Task: estimate the dielectric-dependent r²SCAN hybrid on r²SCAN geometries result for Al substituting for Ga at an a-type threading edge dislocation (TED) in GaN in P6₃mc (Burgers vector 1/3⟨11-20⟩, line along [0001], glide plane (1-100), core structure: 8 ring, one defect per 10.4 Å of line) (remark: the same calculation in r2SCAN missed its lab check in Si; the clean core has a lower form, which was corrected for; the core shifts or is rebuilt, so it depends on the defects' spacing).
Answer: defect–dislocation interaction energy at defect charge q = 0, with attraction counted as positive 0.23 eV

Task: estimate the HSE06 on r²SCAN geometries result for In substituting for Si at the 30° Shockley partial in Si in Fd3̄m (Burgers vector 1/6⟨112⟩, line along ⟨110⟩, glide plane (111), core structure: glide set, with its core atoms paired along the line, one defect per 15.4 Å of line) (remark: the same calculation in r2SCAN missed its lab check).
Answer: defect–dislocation interaction energy at defect charge q = -1, with attraction counted as positive 0.52 eV and defect–dislocation interaction energy at defect charge q = 0, with attraction counted as positive 0.74 eV

Q: What does HSE06 on r²SCAN geometries give for Si-site Cu at the Si-core 30° partial (Shockley type, basal plane) in SiC in P6₃mc (4H polytype, Burgers vector 1/3⟨1-100⟩, line along ⟨11-20⟩, glide plane (0001), core structure: glide set, with its core atoms paired along the line, one defect per 12.3 Å of line) (remark: the same calculation in r2SCAN missed its lab check in Si)?
A: The binding energy to the dislocation (positive = attractive) for a mid-gap Fermi level, charge state 0 at the core and -1 in the bulk is 2.36 eV, the defect–dislocation interaction energy at defect charge q = +1, with attraction counted as positive is 3.41 eV, the defect–dislocation interaction energy at defect charge q = 0, with attraction counted as positive is 2.69 eV, the defect–dislocation interaction energy at defect charge q = -1, with attraction counted as positive is 2.22 eV and the defect–dislocation interaction energy at defect charge q = -2, with attraction counted as positive is 1.17 eV.

Q: What does RPBE on PBEsol geometries give for 1/2⟨111⟩ screw dislocation with an Cl interstitial in W in Im3̄m (b = 1/2⟨111⟩, line direction ⟨111⟩, defect spacing of 8.2 Å along the line) (remark: the same calculation in r2SCAN missed its lab check)?
A: The dislocation binding energy E_b (E_b > 0 means attraction) is 3.79 eV.

Q: What does r²SCAN on PBEsol geometries give for substitutional Fe (Mo site) at the 1/2⟨111⟩ dislocation of screw character in Mo in Im3̄m (b = 1/2⟨111⟩, line direction ⟨111⟩, defect spacing of 8.1 Å along the line) (remark: this method missed its lab check in other metals)?
A: The dislocation binding energy E_b (E_b > 0 means attraction) is 0.40 eV.

Task: estimate the RPBE on PBEsol geometries result for Sc on Rh's site at the 1/2⟨110⟩ edge dislocation in Rh in Fm-3m (Burgers vector 1/2⟨110⟩, line along ⟨112⟩, glide plane (111), one defect per 9.3 Å of line) (remark: the same calculation in r2SCAN missed its lab check in other metals).
Answer: dislocation binding energy E_b (E_b > 0 means attraction) 0.59 eV

Task: estimate the HSE06 on r²SCAN geometries result for 90° Shockley partial dislocation with an Cl interstitial in Ge in Fd3̄m (Burgers vector 1/6⟨112⟩, line along ⟨110⟩, glide plane (111), core structure: glide set, with the double-period reconstruction, one defect per 16.1 Å of line) (remark: the same calculation in r2SCAN missed its lab check in Si; an electronic state is unsure).
Answer: binding energy to the dislocation (positive = attractive) for a mid-gap Fermi level, charge state -1 at the core and +1 in the bulk 1.67 eV and defect–dislocation interaction energy at defect charge q = +1, with attraction counted as positive 1.60 eV

Q: What does RPBE give for Mn on Ni's site at the 1/2⟨110⟩ edge dislocation in Ni in Fm-3m (Burgers vector 1/2⟨110⟩, line along ⟨112⟩, glide plane (111), one defect per 8.7 Å of line) (remark: the same calculation in r2SCAN missed its lab check)?
A: The dislocation binding energy E_b (E_b > 0 means attraction) is 0.16 eV.

Task: estimate the HSE06 on r²SCAN geometries result for P-site Ge in the core of the 30° P-core Shockley partial in InP in F4̄3m (Burgers vector 1/6⟨112⟩, line along ⟨110⟩, glide plane (111), core structure: glide set, with its core atoms paired along the line, one defect per 16.7 Å of line) (remark: the same calculation in r2SCAN missed its lab check in Si; includes the potential of a charged line, which depends on the cell).
Answer: defect–dislocation interaction energy at defect charge q = -1, with attraction counted as positive 0.65 eV

Q: What does r²SCAN on PBEsol geometries give for substitutional Hf (Ir site) at the 1/2⟨110⟩ dislocation of edge character in Ir in Fm3̄m (b = 1/2⟨110⟩, line direction ⟨112⟩, slip plane (111), defect spacing of 9.4 Å along the line) (remark: this method missed its lab check in other metals)?
A: The dislocation binding energy E_b (E_b > 0 means attraction) is 1.08 eV.

Task: estimate the dielectric-dependent r²SCAN hybrid on r²SCAN geometries result for magnesium on the aluminum sublattice at a threading mixed dislocation with b = 1/3⟨11-23⟩ in AlN in P6₃mc (b = 1/3⟨11-23⟩, line direction [0001], slip plane (11̄00), lowest-energy core found, one defect every 10.0 Å along the line) (remark: the same calculation in r2SCAN missed its lab check in Si; may not be converged with the cell's size).
Answer: defect–dislocation interaction energy at defect charge q = -1, with attraction counted as positive 1.33 eV

Task: estimate the r²SCAN on PBEsol geometries result for interstitial O at the 1/2⟨110⟩ edge dislocation in Al in Fm-3m (Burgers vector 1/2⟨110⟩, line along ⟨112⟩, glide plane (111), one defect per 9.8 Å of line) (remark: this method missed its lab check).
Answer: dislocation binding energy E_b (E_b > 0 means attraction) 0.25 eV

Task: estimate the dielectric-dependent r²SCAN hybrid on r²SCAN geometries result for C on Ga's site at the perfect screw dislocation in GaAs in F-43m (Burgers vector 1/2⟨110⟩, line along ⟨110⟩, core structure: glide set, reconstructed with a double period, one defect per 16.0 Å of line) (remark: the same calculation in r2SCAN missed its lab check in Si).
Answer: defect–dislocation interaction energy at defect charge q = +1, with attraction counted as positive 1.17 eV

Task: estimate the RPBE on PBEsol geometries result for Ru-site Mg at an ⟨a⟩ edge dislocation of the prismatic slip system in Ru in P6₃/mmc (b = 1/3⟨11-20⟩, line direction [0001], slip plane (11̄00), one defect per 8.5 Å of dislocation line) (remark: the same calculation in r2SCAN missed its lab check in other metals).
Answer: dislocation binding energy E_b (E_b > 0 means attraction) 1.77 eV

Q: What does RPBE on PBEsol geometries give for substitutional Cu (Ta site) at the 1/2⟨111⟩ dislocation of edge character in Ta in Im3̄m (b = 1/2⟨111⟩, line direction ⟨112⟩, slip plane (110), defect spacing of 8.0 Å along the line) (remark: the same calculation in r2SCAN missed its lab check)?
A: The dislocation binding energy E_b (E_b > 0 means attraction) is 0.68 eV.

Task: estimate the PBEsol result for Cr solute substituting for Cu at the 60° dislocation with Burgers vector 1/2⟨110⟩ in Cu in Fm3̄m (b = 1/2⟨110⟩, line direction ⟨110⟩, slip plane (111), defect spacing of 7.6 Å along the line) (remark: the same calculation in r2SCAN missed its lab check).
Answer: dislocation binding energy E_b (E_b > 0 means attraction) 0.14 eV